DFT results

r2SCAN+rVV10 predicts that CsTmHgS3 (space group Cmcm) has a shear modulus of 21 GPa and a Young's modulus of 51 GPa. r2SCAN gives the (110) Zr2MoIn surface (space group Fm-3m) (remark: on (110), N next to Mo and Zr, H to Zr) an E_a(NH3* dissociation, r2SCAN) of 0.56 eV and an energy of the NH3 dissociation transition state with the r2SCAN functional of -0.629 eV. r2SCAN predicts that a Fe interstitial defect (Fe_i) in 3R-YCuO2 has a change in total magnetic moment of the cell on adding one Fe atom of 4 Bohr magnetons. r2SCAN+rVV10 predicts that AuCd8Zn7Sn16Sb32 (space group P-4) has a theoretical electronic band gap of 0.00 eV. r2SCAN gives CdGeAsP (space group I212121) a V/N of 23.8 Å³ per atom. r2SCAN+rVV10 gives CdIn4P4S (space group R3m) a V/N of 25.4 Å³ per atom. r2SCAN+rVV10 predicts that a neutral Se vacancy defect (VSe) in RbHgSbSe3 (space group P2_1/c) (Se-rich) has an E_f of 1.35 eV. an optimally tuned hybrid (PBE-based) predicts that Pb2Pa2O7 (space group Cmmm) has a tuned short-range Fock exchange fraction α of 20.5 % and a Wannier spread Ω of the orbital used for tuning of 1.44 Å². r2SCAN gives the (115) surface of CrNi15Sb4 (space group P4/mmm) a H adsorption energy (r2SCAN) of -0.90 eV, a *CO adsorption energy ΔE from r2SCAN of -2.144 eV and a difference in adsorption energy (H minus CO) at the r2SCAN level of 1.25 eV. r2SCAN+rVV10, for its lowest face predicts that Ca2Si5N8 (space group Cc) has a specific surface energy of 2.03 J/m^2. r2SCAN gives Sc3MgC (space group Pm-3m) a V/N of 19.6 Å³ per atom. r2SCAN+U predicts that a neutral W vacancy defect (VW) in LiWMoO3(PO4)2 (space group Cm) has a net magnetic moment of the vacancy supercell relative to the pristine supercell of 2 Bohr magnetons. r2SCAN+rVV10 predicts that the (001) Sc2Sn2O7 surface (space group P2_1/m) has an ionisation energy of 7.25 eV. r2SCAN+rVV10 predicts that Ca3CuAg (space group Pmc2_1) has a formation energy from the elements of -0.13 eV atom⁻¹. r2SCAN+rVV10 predicts that U8NbSb8Te7 (space group I4mm) has a V/N of 28.7 Å³ per atom. r2SCAN gives cristobalite-type BAsO4 a total magnetic moment per atom of 0.00 μB/atom. r2SCAN+rVV10 predicts that Y4AlN3 (space group P6_3/mmc) has a shear modulus of 84 GPa and a Young's modulus of 206 GPa. a hydrogen-like model (on r2SCAN+rVV10's band mass) predicts that a Sb-for-Mg substitution (SbMg) in B8 MgTe (remark: a hydrogen-like estimate) has a donor ionisation energy (E_C − E_D) of 0.01 eV and a depth of the deepest CTL from the closest band edge of 0.01 eV. r2SCAN+rVV10 gives stannite Ag2ZnSnTe4 a total magnetic moment per atom of 0.00 μB/atom. r2SCAN predicts that Pd12Au6Sn (space group R-3) has a K_0 of 172 GPa. r2SCAN gives TaNbW (space group Fmm2) a shear modulus of 57 GPa and a Young's modulus of 159 GPa. Experiment gives TaNbW (bcc, Im-3m) a Young's modulus of 316.7 GPa (film, nanoindentation). r2SCAN predicts that a neutral Ag vacancy defect (VAg) in Ag2BeGeSe4 (space group I-4) has a net magnetic moment of the vacancy supercell relative to the pristine supercell of 0.00 Bohr magnetons. r2SCAN+rVV10 predicts that the (0001) RbAu3Se2 surface (space group P-3m1) has an ionisation energy of 3.99 eV. r2SCAN predicts that TbAl2Si2 (space group P-3m1) (remark: 4f moments left out) has a total magnetic moment per atom of 0.00 μB/atom. r2SCAN+rVV10 gives the (310) NaSn4Se5 surface (space group I4/m) a specific surface energy of 0.32 J/m^2. evGW0 gives BiAlS3 (space group Ama2) a theoretical electronic band gap of 3.15 eV. r2SCAN+rVV10 predicts that Na2Sn2Se3 (space group I213) has a mass density of 4.67 g cm⁻³, a decomposition energy (negative if stable) of 43 meV/atom and an E_coh per atom of 3.26 eV atom⁻¹. r2SCAN predicts that ScCoSi (space group Pnma) has a transport spin polarisation P_t (negative for minority spin) of 0.00 %, a smallest unscreened plasma frequency for any polarisation direction of 1.14 eV, a largest plasma energy ħω_p along any direction of 1.52 eV, a resistivity–mean free path product of 53.4 10⁻¹⁶ Ω m², a (ρλ)_min (best transport axis) of 41.7 10⁻¹⁶ Ω m² and a worst-axis ρλ product of 71.6 10⁻¹⁶ Ω m². r2SCAN+U+rVV10 predicts that VO2(B) (space group C2/m) has a shear modulus of 64 GPa and a Young's modulus of 172 GPa. r2SCAN+rVV10 predicts that the (331) cubic InAs surface (space group F-43m) has a specific surface energy of 0.89 J/m^2. Experimentally, InAs (F-43m) has a surface energy of 0.43 J/m² (single crystal, (110) face, indentation). B3LYP predicts that Ga32O47Te (space group C2) has a theoretical band-gap energy (incl. SOC) of 2.68 eV, a mass density of 6.26 g cm⁻³ and a decomposition energy (negative if stable) of 142 meV/atom. r2SCAN+rVV10 predicts that BaCd3Ga (space group I4mm) has a V/N of 26.1 Å³ per atom.